With r2SCAN, we obtain for Sb substituting for Ru at the I1 intrinsic stacking fault on (0001) in Ru (P6_3/mmc, hexagonal) (remark: not checked against measurements; the reference site may not be converged) a ΔE_seg (site adjacent to the fault plane, nearest position, negative = segregation favored) of -0.541 eV.
With r2SCAN, we obtain for substitutional Ti on the W site at a stacking fault on the (110) plane in WSi2 (I4/mmm, tetragonal) (displacement vector 1/4[1-11]) (remark: not checked against measurements) a ΔE_seg (site adjacent to the fault plane, nearest position, negative = segregation favored) of -0.344 eV.